We ran PBEsol on r2SCAN geometries on Mgᵢ in hexagonal V₂AlC (vanadium aluminium carbide) (No. 194) (remark: not checked against measurements; it pushes an atom of Al off its site) and found that its E_sol(Mg) vs. bulk Mg is 4.64 eV.

When F trapped at a vacancy of C in hexagonal MoC (molybdenum monocarbide) (No. 187) (6 Mo and 8 C around F, counting C vacancy formation relative to pure C, F supplied by HF with loss of H₂) is calculated with RPBE on rescaled r2SCAN geometries (remark: not checked against measurements), the heat of solution without zero-point correction is 2.77 eV and the energy of dissolution (r2SCAN ZPVE included) is 2.73 eV.

When Snᵢ in cubic ZrC (zirconium(IV) carbide) (No. 225) is calculated with optB86b-vdW on r2SCAN geometries (remark: not checked against measurements; it pushes an atom of C off its site), the E_sol(Sn) vs. bulk Sn is 8.43 eV.

When amorphous Nb₂O₅ with one added Ni atom (total charge +2, EF halfway between the band edges, sample mean over cells with the metal at each cell's lowest-energy site) is calculated with PBEsol on r2SCAN geometries (remark: not checked against measurements; a learned potential made the glass), the incorporation energy with respect to bulk Ni is -0.37 eV and the E_sol (ref. free Ni atom) is -5.83 eV.

We ran RPBE on r2SCAN geometries on Ir_C in orthorhombic Mo₂C (molybdenum hemicarbide) (No. 60) (chemical-potential range limited by precipitation of the pure elements or by vacancies forming spontaneously, without other compounds as competing phases) (remark: not checked against measurements) and found that its dissolution energy of Ir from bulk Ir (Mo-rich) is 4.38 eV and its dissolution energy of Ir from bulk Ir (C-rich) is 4.93 eV.

When one Kr atom in amorphous MgSiO3 (at one cell's lowest site, centred 2.3 Å from the nearest atom of the undisturbed glass, closest contact Kr to O 2.71 Å) is calculated with rev-vdW-DF2 on r2SCAN+rVV10 geometries (remark: not checked against measurements; a learned potential made the glass), the E(host + dissolved gas) − E(host) − E(free gas) is 1.28 eV.

When amorphous W₆₄B₂₀N₁₆ with one added W atom (optimized from starting points in the largest free-volume pockets, avg. over sites) is calculated with PBEsol on r2SCAN geometries (remark: not checked against measurements; a learned potential made the glass), the incorporation energy with respect to bulk W is 0.47 eV.

We ran r²SCAN on interstitial V in TiSi2 (Fddd) (remark: not checked against measurements) and found that its E_sol(V) vs. bulk V is 2.44 eV.

When N trapped at a vacancy of Al in cubic Ni₃Al (trinickel aluminide) (No. 221) (N with 5 NN Ni, one host atom moved: Ni_Ni → Ni_Al, incl. E_f of the vacancy, N relative to N₂(g), removed Al relative to pure Al) is calculated with RPBE on rescaled r2SCAN geometries (remark: not checked against measurements; run without spin, though r2SCAN would give the crystal moments), the heat of solution without zero-point correction is 3.27 eV and the energy of dissolution (r2SCAN ZPVE included) is 3.32 eV.

We ran PBEsol on r2SCAN geometries on Zr_Ir in orthorhombic IrSi (iridium monosilicide) (No. 62) (remark: not checked against measurements; may not be converged with the cell's size) and found that its heat of solution of zirconium (references: bulk Zr and bulk Ir) is 0.46 eV.

When Fe_Si in cubic RuSi (ruthenium monosilicide) (No. 221) (chemical-potential range limited by precipitation of the pure elements or by vacancies forming spontaneously, without other compounds as competing phases) is calculated with PBEsol on r2SCAN geometries (remark: not checked against measurements), the dissolution energy of Fe from bulk Fe (Ru-rich) is 0.38 eV and the dissolution energy of Fe from bulk Fe (Si-rich) is 1.30 eV.

We ran RPBE on r2SCAN geometries on Fe on Zr's site in Zr (P63/mmc) (remark: not checked against measurements) and found that its E_sol(Fe) vs. bulk Fe is 0.90 eV.

We ran r²SCAN on Ir_Ti in hexagonal Ti (titanium) (No. 194) (remark: not checked against measurements) and found that its E_sol(Ir) vs. bulk Ir is -1.30 eV.

We ran r2SCAN+rVV10 on rescaled r2SCAN geometries on N trapped at a vacancy of W in tetragonal WSi₂ (tungsten silicide) (No. 139) (N neighboring 4 Si, incl. W vacancy formation, μ_N from NH₃ with H₂ as product, μ_W from pure W) (remark: not checked against measurements; vacancy energies converge slowly with the cell's size in this crystal) and found that its heat of solution without zero-point correction is 4.72 eV and its energy of dissolution (r2SCAN ZPVE included) is 4.30 eV.

When one Ne atom in amorphous LaAlO3 (at one cell's lowest site, centred 2.56 Å from the nearest atom of the undisturbed glass, closest contact Ne to O 2.64 Å) is calculated with rev-vdW-DF2 on r2SCAN+rVV10 geometries (remark: not checked against measurements; a learned potential made the glass), the E(host + dissolved gas) − E(host) − E(free gas) is 0.45 eV.

We ran RPBE on r2SCAN geometries on Rh_Ti in tetragonal AlN₂Ti (No. 141) (chemically ordered alloy) (remark: not checked against measurements) and found that its heat of solution of rhodium (references: bulk Rh and bulk Ti) is 4.84 eV.